Q: What does r²SCAN give for Sn₂Ca₅As₆ [Pbam, No. 55]?
A: The compression modulus is 48 GPa.

Q: What does r2SCAN+rVV10 give for ZrYSb [I4/mmm, No. 139]?
A: The G is 46 GPa and the Young's modulus (Y) is 116 GPa.

Q: What does r2SCAN+rVV10 give for AlY₃N [Pm3̄m, No. 221]?
A: The volume is 21.5 Å^3/atom.

Task: estimate the r²SCAN result for the (401) surface of Fe2Co5 [C2/m].
Answer: γ_surf 2.55 J m-2

Task: estimate the r2SCAN+rVV10 result for a Ga₃Sc₁₀Sb₃(101̄2) slab [P6̄2m, No. 189].
Answer: work function 3.82 eV

Task: estimate the DD-r2SCANH with spin-orbit coupling result for Hg2O(NO3) [P21/c].
Answer: offset of the lowest direct gap above the band gap computed with DD-r²SCANH 0.00 eV

Task: estimate the r²SCAN result for the (210) surface of Pr2NdSi2 [P4/mbm].
Answer: γ_surf 1.14 J m-2

Task: estimate the HSE result for Y₂CaO₄ [Pnma, No. 62] (carriers: both).
Answer: min[E_CB2(k) − E_CB1(k)] for k near the CBM (HSE06, up to 5 eV) 0.39 eV, smallest principal hole effective mass (HSE06) 1.70 m0, HSE06 hole effective mass along the heaviest direction 6.43 m0, assured HSE06 hole DOS effective mass 3.13 m0, HSE06 hole complexity factor 1.3 and assured hole Fermi surface complexity factor (HSE06) 1.3